Computed values

mBEEF run on Ti2C (Fd-3m) finished: mean density of states in a window of roughly ±0.4 eV centred on EF = 0.494 states/eV per atom
HSE06 run on LaCuGa(10-10) surface (P-62m), thickness t = 6.1 Å finished: vacuum work function = 2.51 eV
vdW-DF run on In2Al3P2As3(100) surface (C2), thickness t = 18.2 Å finished: computed direct gap Eg,dir = 1.446 eV
r2SCAN+SOC run on SrPuO4 (R-3m) finished: largest atomic spin magnetic moment = 2.400 μ_B, maximum absolute site-resolved orbital moment m_orb = 0.673 μ_B
vdW-DF-cx run on Mn3FeAl4 (P4/mmm), neutral vacant Mn site (next to 8 Al and 6 Mn), simulation box of 32 atoms finished: mean density of states in a window of roughly ±0.4 eV centred on EF = 0.876 states/eV per atom, spin polarization around the Fermi energy = -41.71 %, net spin magnetisation per cell = 22.95 μ_B, largest atomic spin magnetic moment = 2.160 μ_B
HSE06 run on InGa3AlP5(100) surface (Imm2), thickness t = 7.8 Å finished: computed band gap = 1.78 eV
PET-OMat-S (machine-learned potential) run on MgBeGe2P4 (I-4) finished: volume = 20.1 Å^3/atom
PBEsol run on ordered InP0.5As0.5 (P4/mmm) (remark: without LO-TO splitting) finished: highest Γ-point phonon frequency = 215 cm⁻¹